First-principles data

* Tl2CuCdScTe4 (Cm): AMSET without the carriers' screening of phonons (r2SCAN's bands fitted to HSE06's, with spin-orbit coupling) μh (AMSET, 600 K) 14 cm²/Vs, peak thermoelectric power factor (PF) for holes calculated with AMSET at 600 K 6.5 μW/(cm K²), Seebeck coefficient calculated with AMSET at 600 K and a hole concentration of 10¹⁹ cm⁻³ 360 μV/K, figure of merit zT at 600 K and optimal hole doping, using an assumed value of κl 0.31, hole mobility μh at 600 K along the second-highest-mobility axis (AMSET) 17 cm²/Vs, inverse hole lifetime due to polar phonons in the impurity-free crystal at 600 K 242.4 per ps
* cinnabar mercuric telluride, temperature: 600, bands: hse06, carriers: holes, doping: 19: AMSET without the carriers' screening of phonons (r2SCAN's bands fitted to HSE06's, with spin-orbit coupling) μh (AMSET, 600 K) 6 cm²/Vs, hole mobility μh at 600 K along the second-highest-mobility axis (AMSET) 6 cm²/Vs, relative contribution of polar optical phonons to hole scattering in the pure crystal at 600 K 92 %, inverse hole lifetime due to polar phonons in the impurity-free crystal at 600 K 252.4 per ps, hole mobility at p = 10¹⁹ cm⁻³ and 600 K (AMSET) 6 cm²/Vs, p-type conductivity at p = 10¹⁹ cm⁻³ and 600 K (AMSET) 9 S/cm
* HgSr2As2 (Cmc21, no. 36): AMSET without the carriers' screening of phonons (r2SCAN's bands fitted to HSE06's, with spin-orbit coupling) μh (AMSET, 600 K) 23 cm²/Vs, peak thermoelectric power factor (PF) for holes calculated with AMSET at 600 K 7.5 μW/(cm K²), Seebeck coefficient calculated with AMSET at 600 K and a hole concentration of 10¹⁹ cm⁻³ 319 μV/K, figure of merit zT at 600 K and optimal hole doping, using an assumed value of κl 0.32, hole mobility μh at 600 K along the second-highest-mobility axis (AMSET) 17 cm²/Vs, inverse hole lifetime due to polar phonons in the impurity-free crystal at 600 K 143.2 per ps
* LaTlSe2 (Fd-3m, no. 227), temperature: 600, bands: hse06, carriers: holes, doping: 19: AMSET without the carriers' screening of phonons (r2SCAN's bands fitted to HSE06's, with spin-orbit coupling) μh (AMSET, 600 K) 13 cm²/Vs, hole mobility μh at 600 K along the second-highest-mobility axis (AMSET) 13 cm²/Vs, relative contribution of polar optical phonons to hole scattering in the pure crystal at 600 K 99 %, inverse hole lifetime due to polar phonons in the impurity-free crystal at 600 K 301.4 per ps, hole mobility at p = 10¹⁹ cm⁻³ and 600 K (AMSET) 12 cm²/Vs, p-type conductivity at p = 10¹⁹ cm⁻³ and 600 K (AMSET) 19 S/cm
* TlLiTe2 (I-42d, no. 122), temperature: 600, bands: hse06, carriers: holes, doping: 19: AMSET without the carriers' screening of phonons (r2SCAN's bands fitted to HSE06's, with spin-orbit coupling) μh (AMSET, 600 K) 15 cm²/Vs, hole mobility μh at 600 K along the second-highest-mobility axis (AMSET) 15 cm²/Vs, relative contribution of polar optical phonons to hole scattering in the pure crystal at 600 K 95 %, inverse hole lifetime due to polar phonons in the impurity-free crystal at 600 K 167.5 per ps, hole mobility at p = 10¹⁹ cm⁻³ and 600 K (AMSET) 14 cm²/Vs, p-type conductivity at p = 10¹⁹ cm⁻³ and 600 K (AMSET) 23 S/cm
* Se5S (P2/c), temperature: 600, bands: hse06, carriers: holes, doping: 19: AMSET without the carriers' screening of phonons (r2SCAN's bands fitted to HSE06's, with spin-orbit coupling) μh (AMSET, 600 K) 42 cm²/Vs, hole mobility μh at 600 K along the second-highest-mobility axis (AMSET) 44 cm²/Vs, relative contribution of polar optical phonons to hole scattering in the pure crystal at 600 K 50 %, inverse hole lifetime due to polar phonons in the impurity-free crystal at 600 K 19.0 per ps, hole mobility at p = 10¹⁹ cm⁻³ and 600 K (AMSET) 19 cm²/Vs, p-type conductivity at p = 10¹⁹ cm⁻³ and 600 K (AMSET) 30 S/cm
* pyrite-type magnesium ditelluride, temperature: 600, bands: hse06, carriers: holes, doping: 19: AMSET without the carriers' screening of phonons (r2SCAN's bands fitted to HSE06's, with spin-orbit coupling) μh (AMSET, 600 K) 24 cm²/Vs, hole mobility μh at 600 K along the second-highest-mobility axis (AMSET) 24 cm²/Vs, relative contribution of polar optical phonons to hole scattering in the pure crystal at 600 K 95 %, inverse hole lifetime due to polar phonons in the impurity-free crystal at 600 K 105.3 per ps, hole mobility at p = 10¹⁹ cm⁻³ and 600 K (AMSET) 20 cm²/Vs, p-type conductivity at p = 10¹⁹ cm⁻³ and 600 K (AMSET) 31 S/cm
* Cd2CeBa2As4 (R-3m, no. 166), temperature: 600, bands: hse06, carriers: holes, doping: 19: AMSET without the carriers' screening of phonons (r2SCAN's bands fitted to HSE06's, with spin-orbit coupling) μh (AMSET, 600 K) 23 cm²/Vs, hole mobility μh at 600 K along the second-highest-mobility axis (AMSET) 28 cm²/Vs, relative contribution of polar optical phonons to hole scattering in the pure crystal at 600 K 97 %, inverse hole lifetime due to polar phonons in the impurity-free crystal at 600 K 123.9 per ps, hole mobility at p = 10¹⁹ cm⁻³ and 600 K (AMSET) 20 cm²/Vs, p-type conductivity at p = 10¹⁹ cm⁻³ and 600 K (AMSET) 32 S/cm
* copper tungsten selenide (I-42m, no. 121), temperature: 600, bands: hse06, carriers: holes, doping: 19: AMSET without the carriers' screening of phonons (r2SCAN's bands fitted to HSE06's, with spin-orbit coupling) μh (AMSET, 600 K) 61 cm²/Vs, hole mobility μh at 600 K along the second-highest-mobility axis (AMSET) 88 cm²/Vs, relative contribution of polar optical phonons to hole scattering in the pure crystal at 600 K 88 %, inverse hole lifetime due to polar phonons in the impurity-free crystal at 600 K 26.6 per ps, hole mobility at p = 10¹⁹ cm⁻³ and 600 K (AMSET) 30 cm²/Vs, p-type conductivity at p = 10¹⁹ cm⁻³ and 600 K (AMSET) 48 S/cm
* Zn2AuInTe4 (I-42m), temperature: 600, bands: hse06, carriers: holes, doping: 19: AMSET without the carriers' screening of phonons (r2SCAN's bands fitted to HSE06's, with spin-orbit coupling) μh (AMSET, 600 K) 49 cm²/Vs, hole mobility μh at 600 K along the second-highest-mobility axis (AMSET) 51 cm²/Vs, relative contribution of polar optical phonons to hole scattering in the pure crystal at 600 K 94 %, inverse hole lifetime due to polar phonons in the impurity-free crystal at 600 K 67.4 per ps, hole mobility at p = 10¹⁹ cm⁻³ and 600 K (AMSET) 41 cm²/Vs, p-type conductivity at p = 10¹⁹ cm⁻³ and 600 K (AMSET) 65 S/cm
* CsNbMoTe4 (Pbcm), temperature: 600, bands: hse06, carriers: holes, doping: 19: AMSET without the carriers' screening of phonons (r2SCAN's bands fitted to HSE06's, with spin-orbit coupling) μh (AMSET, 600 K) 12 cm²/Vs, hole mobility μh at 600 K along the second-highest-mobility axis (AMSET) 17 cm²/Vs, relative contribution of polar optical phonons to hole scattering in the pure crystal at 600 K 95 %, inverse hole lifetime due to polar phonons in the impurity-free crystal at 600 K 153.8 per ps, hole mobility at p = 10¹⁹ cm⁻³ and 600 K (AMSET) 11 cm²/Vs, p-type conductivity at p = 10¹⁹ cm⁻³ and 600 K (AMSET) 18 S/cm
* Nb3Bi2Te5 (I-43m, no. 217), temperature: 600, bands: hse06, carriers: holes, doping: 19: AMSET without the carriers' screening of phonons (r2SCAN's bands fitted to HSE06's, with spin-orbit coupling) μh (AMSET, 600 K) 91 cm²/Vs, hole mobility μh at 600 K along the second-highest-mobility axis (AMSET) 91 cm²/Vs, relative contribution of polar optical phonons to hole scattering in the pure crystal at 600 K 93 %, inverse hole lifetime due to polar phonons in the impurity-free crystal at 600 K 16.8 per ps, hole mobility at p = 10¹⁹ cm⁻³ and 600 K (AMSET) 69 cm²/Vs, p-type conductivity at p = 10¹⁹ cm⁻³ and 600 K (AMSET) 111 S/cm
* bismuth copper oxyselenide (P4/nmm, no. 129), temperature: 600, bands: hse06, carriers: holes, doping: 19: AMSET without the carriers' screening of phonons (r2SCAN's bands fitted to HSE06's, with spin-orbit coupling) μh (AMSET, 600 K) 7 cm²/Vs, hole mobility μh at 600 K along the second-highest-mobility axis (AMSET) 9 cm²/Vs, relative contribution of polar optical phonons to hole scattering in the pure crystal at 600 K 98 %, inverse hole lifetime due to polar phonons in the impurity-free crystal at 600 K 272.3 per ps, hole mobility at p = 10¹⁹ cm⁻³ and 600 K (AMSET) 6 cm²/Vs, p-type conductivity at p = 10¹⁹ cm⁻³ and 600 K (AMSET) 10 S/cm
* Pb4CaTe5 (I4/m, no. 87), temperature: 600, bands: hse06, carriers: holes, doping: 19: AMSET without the carriers' screening of phonons (r2SCAN's bands fitted to HSE06's, with spin-orbit coupling) μh (AMSET, 600 K) 44 cm²/Vs, hole mobility μh at 600 K along the second-highest-mobility axis (AMSET) 44 cm²/Vs, relative contribution of polar optical phonons to hole scattering in the pure crystal at 600 K 97 %, inverse hole lifetime due to polar phonons in the impurity-free crystal at 600 K 140.7 per ps, hole mobility at p = 10¹⁹ cm⁻³ and 600 K (AMSET) 43 cm²/Vs, p-type conductivity at p = 10¹⁹ cm⁻³ and 600 K (AMSET) 69 S/cm
* Nb2Au3Cu3Se8 (P222, no. 16): AMSET without the carriers' screening of phonons (r2SCAN's bands fitted to HSE06's, with spin-orbit coupling) μh (AMSET, 600 K) 81 cm²/Vs, peak thermoelectric power factor (PF) for holes calculated with AMSET at 600 K 19.7 μW/(cm K²), Seebeck coefficient calculated with AMSET at 600 K and a hole concentration of 10¹⁹ cm⁻³ 384 μV/K, figure of merit zT at 600 K and optimal hole doping, using an assumed value of κl 0.81, hole mobility μh at 600 K along the second-highest-mobility axis (AMSET) 113 cm²/Vs, inverse hole lifetime due to polar phonons in the impurity-free crystal at 600 K 31.4 per ps
* BaSn5S6 (Pmn21), temperature: 600, bands: hse06, carriers: holes, doping: 19: AMSET without the carriers' screening of phonons (r2SCAN's bands fitted to HSE06's, with spin-orbit coupling) μh (AMSET, 600 K) 2 cm²/Vs, hole mobility μh at 600 K along the second-highest-mobility axis (AMSET) 3 cm²/Vs, relative contribution of polar optical phonons to hole scattering in the pure crystal at 600 K 95 %, inverse hole lifetime due to polar phonons in the impurity-free crystal at 600 K 439.3 per ps, hole mobility at p = 10¹⁹ cm⁻³ and 600 K (AMSET) 2 cm²/Vs, p-type conductivity at p = 10¹⁹ cm⁻³ and 600 K (AMSET) 4 S/cm
* tin selenohypodiphosphate (R-3, no. 148), temperature: 600, bands: hse06, carriers: holes, doping: 19: AMSET without the carriers' screening of phonons (r2SCAN's bands fitted to HSE06's, with spin-orbit coupling) μh (AMSET, 600 K) 8 cm²/Vs, hole mobility μh at 600 K along the second-highest-mobility axis (AMSET) 11 cm²/Vs, relative contribution of polar optical phonons to hole scattering in the pure crystal at 600 K 89 %, inverse hole lifetime due to polar phonons in the impurity-free crystal at 600 K 290.4 per ps, hole mobility at p = 10¹⁹ cm⁻³ and 600 K (AMSET) 7 cm²/Vs, p-type conductivity at p = 10¹⁹ cm⁻³ and 600 K (AMSET) 12 S/cm
* B20 osmium monosilicide, temperature: 600, bands: hse06, carriers: holes, doping: 19: AMSET without the carriers' screening of phonons (r2SCAN's bands fitted to HSE06's, with spin-orbit coupling) μh (AMSET, 600 K) 37 cm²/Vs, hole mobility μh at 600 K along the second-highest-mobility axis (AMSET) 37 cm²/Vs, relative contribution of polar optical phonons to hole scattering in the pure crystal at 600 K 90 %, inverse hole lifetime due to polar phonons in the impurity-free crystal at 600 K 41.1 per ps, hole mobility at p = 10¹⁹ cm⁻³ and 600 K (AMSET) 32 cm²/Vs, p-type conductivity at p = 10¹⁹ cm⁻³ and 600 K (AMSET) 52 S/cm
* SnCsSb (P3m1, no. 156), temperature: 600, bands: hse06, carriers: holes, doping: 19: AMSET without the carriers' screening of phonons (r2SCAN's bands fitted to HSE06's, with spin-orbit coupling) μh (AMSET, 600 K) 136 cm²/Vs, hole mobility μh at 600 K along the second-highest-mobility axis (AMSET) 94 cm²/Vs, relative contribution of polar optical phonons to hole scattering in the pure crystal at 600 K 93 %, inverse hole lifetime due to polar phonons in the impurity-free crystal at 600 K 53.6 per ps, hole mobility at p = 10¹⁹ cm⁻³ and 600 K (AMSET) 97 cm²/Vs, p-type conductivity at p = 10¹⁹ cm⁻³ and 600 K (AMSET) 157 S/cm
* HgCuAgSiTe4 (I-4, no. 82), temperature: 600, bands: hse06, carriers: holes, doping: 19: AMSET without the carriers' screening of phonons (r2SCAN's bands fitted to HSE06's, with spin-orbit coupling) μh (AMSET, 600 K) 43 cm²/Vs, hole mobility μh at 600 K along the second-highest-mobility axis (AMSET) 40 cm²/Vs, relative contribution of polar optical phonons to hole scattering in the pure crystal at 600 K 94 %, inverse hole lifetime due to polar phonons in the impurity-free crystal at 600 K 80.0 per ps, hole mobility at p = 10¹⁹ cm⁻³ and 600 K (AMSET) 37 cm²/Vs, p-type conductivity at p = 10¹⁹ cm⁻³ and 600 K (AMSET) 60 S/cm
* TiHgCu2Se4 (I-42m, no. 121), temperature: 600, bands: hse06, carriers: holes, doping: 19: AMSET without the carriers' screening of phonons (r2SCAN's bands fitted to HSE06's, with spin-orbit coupling) μh (AMSET, 600 K) 9 cm²/Vs, hole mobility μh at 600 K along the second-highest-mobility axis (AMSET) 12 cm²/Vs, relative contribution of polar optical phonons to hole scattering in the pure crystal at 600 K 95 %, inverse hole lifetime due to polar phonons in the impurity-free crystal at 600 K 152.7 per ps, hole mobility at p = 10¹⁹ cm⁻³ and 600 K (AMSET) 8 cm²/Vs, p-type conductivity at p = 10¹⁹ cm⁻³ and 600 K (AMSET) 13 S/cm
* Mo3Sb5Te2 (I4/mmm, no. 139), temperature: 600, bands: hse06, carriers: holes, doping: 19: AMSET without the carriers' screening of phonons (r2SCAN's bands fitted to HSE06's, with spin-orbit coupling) μh (AMSET, 600 K) 34 cm²/Vs, hole mobility μh at 600 K along the second-highest-mobility axis (AMSET) 29 cm²/Vs, relative contribution of polar optical phonons to hole scattering in the pure crystal at 600 K 99 %, inverse hole lifetime due to polar phonons in the impurity-free crystal at 600 K 47.7 per ps, hole mobility at p = 10¹⁹ cm⁻³ and 600 K (AMSET) 30 cm²/Vs, p-type conductivity at p = 10¹⁹ cm⁻³ and 600 K (AMSET) 48 S/cm
* In2SiTe (I-42d, no. 122), temperature: 600, bands: hse06, carriers: holes, doping: 19: AMSET without the carriers' screening of phonons (r2SCAN's bands fitted to HSE06's, with spin-orbit coupling) μh (AMSET, 600 K) 66 cm²/Vs, hole mobility μh at 600 K along the second-highest-mobility axis (AMSET) 69 cm²/Vs, relative contribution of polar optical phonons to hole scattering in the pure crystal at 600 K 92 %, inverse hole lifetime due to polar phonons in the impurity-free crystal at 600 K 51.3 per ps, hole mobility at p = 10¹⁹ cm⁻³ and 600 K (AMSET) 53 cm²/Vs, p-type conductivity at p = 10¹⁹ cm⁻³ and 600 K (AMSET) 85 S/cm
* Ba2ZnN2 (I4/mmm), temperature: 600, bands: hse06, carriers: holes, doping: 19: AMSET without the carriers' screening of phonons (r2SCAN's bands fitted to HSE06's, without spin-orbit coupling) μh (AMSET, 600 K) 4 cm²/Vs, hole mobility μh at 600 K along the second-highest-mobility axis (AMSET) 5 cm²/Vs, relative contribution of polar optical phonons to hole scattering in the pure crystal at 600 K 97 %, inverse hole lifetime due to polar phonons in the impurity-free crystal at 600 K 487.2 per ps, hole mobility at p = 10¹⁹ cm⁻³ and 600 K (AMSET) 3 cm²/Vs, p-type conductivity at p = 10¹⁹ cm⁻³ and 600 K (AMSET) 6 S/cm